Calculated properties

crystal; space group; case; measured; functional; remark; electron effective mass m* [m_e]
orthorhombic MgCdZn2S4; Amm2, no. 38; +3.6% biaxial strain in the (010) plane, other dimensions held; -; PBEsol; -; 0.16
rhombohedral Mg5S4Se; R3m, no. 160; -; -; PBE+D3; -; 0.23
trigonal GaBP2; P3m1, no. 156; +1.6% biaxial strain in the (0001) plane, other dimensions held; -; PBEsol; -; 0.33
La2WO6; I-42m; -; -; PBEsol+U; doubtful; 3.28
CdHgZn2S4; P3m1; -; -; revPBE; -; 0.12
Ge2N2O; Imm2; +3% uniaxial strain along [010]; -; PBEsol+D3(BJ); -; 0.33
rhombohedral MgAl2S2Se2; R-3m, no. 166; -2.4% biaxial strain in the (0001) plane; -; SCAN; -; 0.42
orthorhombic Pb2HfTiO6; Pmm2, no. 25; +1.6% biaxial strain in the (001) plane; -; MS2; -; 0.31
Zr8O13; R-3; -; -; vdW-DF2; doubtful; 0.76
hexagonal ZrSiC2; P63mc, no. 186; -; -; r2SCAN; -; 0.50
triclinic PbGeSeS3; P1, no. 1; -; -; PBE; doubtful; 0.34
trigonal ZrSn4S8Se2; P3m1, no. 156; +0.5% biaxial strain in the (0001) plane; -; r2SCAN+rVV10; -; 0.60
NaLiS2; P3m1; +0.75% biaxial strain in the (0001) plane; -; PBE+D3(BJ); doubtful: the differences between the cells may be largely numerical noise or rounding; 0.56
cubic BaTiO3; Pm-3m; -1.5% biaxial strain in the (001) plane; unstrained BaTiO3 (P4mm): electron mass 6.5 m_e; optB86b-vdW; -; 0.56
rhombohedral BaZnC2O6; R-3m, no. 166; -; -; PBEsol+D3(BJ); -; 0.67
cubic Cu2O (copper(I) oxide); Pn-3m, no. 224; -; electron mass 0.96 m_e; r2SCAN; -; 0.92
Mg2CdZn5O8; R3m; -; -; PBE; -; 0.19
trigonal WMoSSe3; P3m1, no. 156; -; -; r2SCAN+rVV10; -; 0.55
orthorhombic CdZnS2; Ima2, no. 46; -; -; r2SCAN; -; 0.17
ZrSiO4; F-43m; -; -; r2SCAN; -; 0.66
In3AlN4; Pm; -1.5% biaxial strain in the (100) plane; -; optB88-vdW; -; 0.08
Ge2Sb4SeTe7; Cm; -1.6% uniaxial strain along [010]; -; rVV10; doubtful: the gap is so narrow that the bands may be inverted; 0.14
tetragonal NaAlTe2; I4/mcm, no. 140; +1.5% uniaxial strain along [100]; -; PBE+D4; -; 0.28
Mg4ZrSnSi2N8; P1; on the lattice of Mg4SnGeSi2N8; -; PBE; -; 0.37